DFT results

Within r2SCAN meta-GGA, Pb2Cd2S3Se in R-3m, no. 166 is found to have a calculated minimum direct energy gap of 1.248 eV.

the Ba-Ag-Au-Zn compound BaAgAu2Zn in I-4m2, no. 119 was studied in optB86b-vdW, where its formation enthalpy equals -0.43 eV atom⁻¹.

Within MACE-MPA-0 (machine-learned potential), CuAgSn2N2O2 in Pm is found to have a K_0 of 46 GPa.

Within PET-OMAD-S (machine-learned potential), the La-Ag-Zn-In compound La2Ag4ZnIn3 in Amm2, no. 38 (+6.75% shear strain between [100] and [010]) (remark: without LO-TO splitting) is found to have a highest-frequency Γ mode without LO–TO splitting of 222 cm^-1.

scandium molybdenum carbide (Sc2MoC2) in C2/c, no. 15 was studied in r2SCAN meta-GGA, where its volume equals 14.0 Å3/atom.

tantalum zirconium carbide (Ta5ZrC3) in P3m1, no. 156 was studied in r2SCAN meta-GGA, where its volumetric mass density equals 13.35 g/cm^3, its average nearest-neighbor distance equals 2.204 Å, its lattice parameter a equals 3.136 Å, its lattice constant c equals 15.07 Å and its average of the 3 shortest interatomic distances from the Zr site equals 2.298 Å.

Within GGA-PBEsol, SrO2 (strontium dioxide) in Cmcm, no. 63 (+2% biaxial strain in the (001) plane) is found to have a lowest zone-center optical phonon frequency (negative if imaginary) of 107.9 cm^-1, a mean high-frequency relative permittivity of 2.809 and a mean long-wavelength refractive index of 1.676.

the Ti-In compound Ti4In3 in P6/mmm, no. 191 was studied in PBEsol+SOC, where its electronic density of states near the Fermi level (within about 0.2 eV) equals 0.554 states/eV per atom.

A15 trichromium silicide (-3.6% biaxial strain in the (001) plane, other dimensions held) was studied in HSE06 hybrid DFT, where its electronic density of states near the Fermi level (within about 0.2 eV) equals 0.456 states/eV per atom, its strain energy equals 69.97 meV per atom and its average in-plane stress (tensile positive) equals -31.08 GPa.

Within r2SCAN+rVV10, lithium yttrium arsenide (Li3YAs2) in P-3m1, no. 164 is found to have a calculated minimum direct energy gap of 1.517 eV.

BaLaCu2Ge2 in P4mm was studied in r2SCAN meta-GGA, where its volume equals 23.7 Å3/atom.

Within GGA-PBEsol, Ga3Al2N4P in R3m, no. 160 (+1% biaxial strain in the (10-10) plane) is found to have an electronic density of states near the Fermi level (within about 0.2 eV) of 0.071 states/eV per atom, a strain energy of 2.533 meV per atom and an average in-plane stress (tensile positive) of 3.184 GPa.

TiV2RuN2 in Imm2 was studied in SevenNet-0 (machine-learned potential), where its Hill shear modulus equals 60.37 GPa, its polycrystalline Young's modulus (Hill) equals 163.0 GPa, its isotropic Poisson ratio (VRH) equals 0.350, its polycrystalline longitudinal sound velocity equals 6.074 km/s, its speed of sound (shear waves, polycrystal) equals 2.916 km/s and its Debye temperature from elastic wave velocities equals 440.7 K.

ordered Cs0.5Rb1.5Te in P-4m2, no. 115 was studied in SevenNet-l3i5+D3(BJ) (machine-learned potential), where its second-order elastic constant C44 equals 4.28 GPa, its isotropic Poisson ratio (VRH) equals 0.331, its polycrystalline longitudinal sound velocity equals 2.329 km/s, its speed of sound (shear waves, polycrystal) equals 1.171 km/s and its Debye temperature from elastic wave velocities equals 104.5 K.

Within HSE06 hybrid DFT, titanium palladium germanide (TiPdGe) in F-43m, no. 216 is found to have a calculated minimum direct energy gap of 2.012 eV.

Within GGA-PBEsol, RuCuGaAl in F-43m is found to have a K_0 of 177 GPa.

Within PET-OMat-S (machine-learned potential), yttrium ruthenium palladium silicide (YRuPdSi2) in I-4m2, no. 119 (remark: without LO-TO splitting) is found to have a highest-frequency Γ mode without LO–TO splitting of 432 cm^-1.

the Ni-Cu-Al compound Ni2CuAl in Fm-3m, no. 225 was studied in DFT-LDA, where its electronic density of states near the Fermi level (within about 0.2 eV) equals 0.568 states/eV per atom and its mean magnitude of the group velocity on the Fermi surface equals 4.849 10⁵ m/s.

MgCuInTeS2 in Cm was studied in GGA-PBEsol, where its volume equals 24.3 Å3/atom.

RbMgAsCl6 in P312, no. 149 was studied in GGA-PBEsol, where its volume equals 29.4 Å3/atom.

SbTe5 in P2/m (+3% biaxial strain in the (001) plane, other dimensions held) was studied in r2SCAN meta-GGA, where its lowest zone-center optical phonon frequency (negative if imaginary) equals -56.64 cm^-1.

LaLuO3 (lanthanum lutetium oxide) in Pnma, no. 62 (-1% biaxial strain in the (001) plane) was studied in GGA-PBEsol, where its static dielectric constant κ equals 35.3. Measurements on unstrained LaLuO3 (perovskite, Pnma) find a static permittivity of 22 (single crystal).

Within HSE06 hybrid DFT, the Sr-Ca-La-Ni compound SrCa2LaNi in P4/mmm, no. 123 (remark: without LO-TO splitting) is found to have a highest-frequency Γ mode without LO–TO splitting of 180 cm^-1.

Lu2NS in R3m (on the lattice of Sc2NS) was studied in BEEF-vdW, where its electronic density of states near the Fermi level (within about 0.2 eV) equals 0.366 states/eV per atom and its mean magnitude of the group velocity on the Fermi surface equals 4.437 10⁵ m/s.